{"formula": "glassy Se0.45As0.4Te0.1S0.05", "xc": "r²SCAN with HSE06's shift", "remark": "a learned potential made the glass", "refractive index at 1550 nm": 3.021}
{"formula": "amorphous Ge26Te50Se24", "xc": "r²SCAN with HSE06's shift", "remark": "a learned potential made the glass", "refractive index at 1550 nm": 3.628}
{"formula": "glassy Te-As-Ge-Se (30 at.% As, 20 at.% Ge and 10 at.% Se, balance Te)", "xc": "r²SCAN with HSE06's shift", "remark": "a learned potential made the glass", "refractive index at 1550 nm": 3.943}
{"formula": "amorphous Si25Ag18S57", "xc": "r²SCAN with HSE06's shift", "remark": "a learned potential made the glass", "refractive index at 1550 nm": 2.195}
{"formula": "amorphous Ge15Se85", "xc": "r²SCAN with HSE06's shift", "remark": "a learned potential made the glass", "refractive index at 1550 nm": 2.572}
{"formula": "glassy Se0.35Te0.3Ge0.2Ga0.15", "xc": "r²SCAN with HSE06's shift", "remark": "a learned potential made the glass", "refractive index at 1550 nm": 3.310}
{"formula": "amorphous Ge20As5Se45Te30", "xc": "r²SCAN with HSE06's shift", "remark": "a learned potential made the glass", "refractive index at 1550 nm": 3.043}
{"formula": "glassy Se0.77Sb0.17Ge0.06", "xc": "r²SCAN with HSE06's shift", "remark": "a learned potential made the glass", "refractive index at 1550 nm": 2.974}